{"compound": "NaCl-type GaTe", "method": "OFR2", "electronic DOS in a window of about ±0.4 eV centered on the Fermi energy [states/eV per atom]": 0.359}